Compound; Space group; Case; Method; Remark; Result
Hf3Ru3BiAs2; P3; +4.5% biaxial strain in the (0001) plane; LAK; -; electronic density of states near the Fermi level (within about 0.2 eV) 0.656 states/eV per atom
Mn3IrAl3Sn; P-6m2; -2.4% biaxial strain in the (0001) plane, other dimensions held; DFT-PBE; doubtful; "electronic density of states near the Fermi level (within about 0.2 eV) 0.636 states/eV per atom; DOS spin polarization near EF 4.89 %"
Ta2Br; C2/m; on the lattice of Ta2Cl; DFT-PBEsol; -; "electronic density of states near the Fermi level (within about 0.2 eV) 0.612 states/eV per atom; average electron speed at the Fermi level 4.517 10⁵ m/s"
AgGaSn; I4mm; +2% biaxial strain in the (001) plane; PBE+D3(BJ); -; electronic density of states near the Fermi level (within about 0.2 eV) 0.407 states/eV per atom
FeCo2Ni; Cmmm; -1.5% biaxial strain in the (001) plane; DFT (LDA); -; "electronic density of states near the Fermi level (within about 0.2 eV) 0.944 states/eV per atom; average electron speed at the Fermi level 2.929 10⁵ m/s; DOS spin polarization near EF -69.17 %; largest on-site spin moment 2.684 μB"
RuCo2Pt3Ni2; P4mm; -; DFT-r2SCAN; -; "electronic density of states near the Fermi level (within about 0.2 eV) 0.985 states/eV per atom; DOS spin polarization near EF -36.00 %; largest on-site spin moment 2.123 μB"
TlFeO3; R-3c; -; DFT-PBE; -; "electronic density of states near the Fermi level (within about 0.2 eV) 0.486 states/eV per atom; DOS spin polarization near EF -49.07 %; largest on-site spin moment 2.790 μB"
NiTi3; R-3m; -; DFT-PBEsol; -; "electronic density of states near the Fermi level (within about 0.2 eV) 1.302 states/eV per atom; average electron speed at the Fermi level 2.335 10⁵ m/s; intraband plasma frequency ωp (isotropic average) 4.024 eV; Drude plasma frequency for light polarized in the basal plane 4.525 eV; free-carrier plasma energy in the c direction 2.760 eV; direction-averaged ρλ 8.345 10⁻¹⁶ Ω m²"